| crystal | symmetry | case | functional | remark | result |
|---|---|---|---|---|---|
| MgRu$_2$V | P4/mmm | (110) surface plane, 6.3 Å thick layer | PET-MAD-S 1.6 (machine-learned potential) | - | surface energy 2.4 J m-2 |
| Pd3Se4 | R-3m | neutral Se-on-Pd antisite (next to 6 Se), 28-atom cell, Pd-rich | rMS-RPBEl | doubtful: it includes the strain energy of another functional's geometry | E$_f$ 2.3 eV |
| Sr$_2$YTaO$_6$ (strontium yttrium tantalate) | P2$_1$/c | - | r2SCAN+D3(BJ)-ATM | - | E$_{form}$ -3.5 eV/atom |
| AlB$_2$BiO$_6$ | C2 | germanium at the aluminum position (GeAl), 1/4 substitution | r2SCAN-L | - | calculated maximum gap around the Fermi energy 3.307 eV; calculated E$_{gap}$ (HOMO-LUMO) 0.503 eV |
| CoIr$_2$Zn | I$\bar{4}$m2 | (100) surface plane, 5.5 Å thick layer | r2SCAN | - | work function φ 5.1 eV |
| InAl2PSb2 | P3m1 | (11-20) surface, 8.5 Å film | LDA | - | surface energy 0.5 J m-2 |
| AlPtZr | P$\bar{6}$2m | - | r2SCAN | - | cell volume per atom 18 Å^3/atom |
| N$_2$Ti$_4$Zr | R$\bar{3}$m | tungsten at the titanium position (WTi) (site 2 of 2), 1/16 substitution | LDA | doubtful: it includes the strain energy of another functional's geometry | substitution energy 1.7 eV |